{"compound": "lead lanthanum iodide PbLa4I5", "space_group": "No. 12", "method": "r²SCAN+rVV10", "formation energy per atom [eV atom⁻¹]": -1.43}
{"compound": "HfI2Se", "space_group": "No. 62", "method": "r²SCAN+rVV10", "formation energy per atom [eV atom⁻¹]": -1.20}
{"compound": "L12 AlZr3", "method": "DFT (r2SCAN)", "formation energy per atom [eV atom⁻¹]": -0.31}
{"compound": "F2Hg3Te2", "space_group": "No. 199", "method": "r²SCAN+rVV10", "formation energy per atom [eV atom⁻¹]": -0.82}
{"compound": "Ag4BrCuI4", "space_group": "No. 82", "method": "DFT (r2SCAN)", "formation energy per atom [eV atom⁻¹]": -0.31}
{"compound": "cesium lutetium tungsten oxide Cs11Lu5W12O49", "space_group": "No. 160", "method": "DFT (r2SCAN)", "formation energy per atom [eV atom⁻¹]": -2.60}
{"compound": "YCu2Al3", "space_group": "P6/mmm", "method": "DFT (r2SCAN)", "formation energy per atom [eV atom⁻¹]": -0.48}
{"compound": "GePtSe", "space_group": "No. 31", "method": "r²SCAN+rVV10", "formation energy per atom [eV atom⁻¹]": -0.58}
{"compound": "AsNaS2", "space_group": "No. 9", "method": "DFT (r2SCAN)", "formation energy per atom [eV atom⁻¹]": -0.72}
{"compound": "lithium nickel chromium oxide LiNi2CrO4", "space_group": "No. 65", "method": "r²SCAN+U", "formation energy per atom [eV atom⁻¹]": -1.82}
{"compound": "SrIn2", "space_group": "P63/mmc", "method": "DFT (r2SCAN)", "formation energy per atom [eV atom⁻¹]": -0.62}
{"compound": "NaO5PTi", "space_group": "No. 9", "method": "DFT (PBEsol)", "formation energy per atom [eV atom⁻¹]": -2.64}